First-principles data

crystal  symmetry  functional  remark  ΔH_mix relative to SrFeN₂ (Cmce) and SrCoN₂ (Cmce) [meV/atom]
Sr₄FeCo₃N₈  No. 8  DFT (LDA)  doubtful: it includes the strain energy of another functional's geometry  -8.483